Formula; Space group; Method; Remark; Enthalpy of formation [eV per atom]; expt.
wurtzite CdTe; P6₃mc, No. 186; MACE-MPA-0 (machine-learned potential); -; -0.49; CdTe (F-43m): formation enthalpy = -0.5317 eV/atom (298 K)
BaFeSTe; Pmm2, No. 25; PET-OMat-S (machine-learned potential); doubtful: it relaxed to a cell whose proportions differ from the given one's by over 8%; -0.86; -
4H-SiC; -; PET-MAD-S 1.6 (machine-learned potential); doubtful: it includes the strain energy of another functional's geometry; -0.34; formation enthalpy = -66.6 kJ/mol (4H)
HfZrTi₂Se₈; P422, No. 89; GGA-PBEsol; -; -0.95; -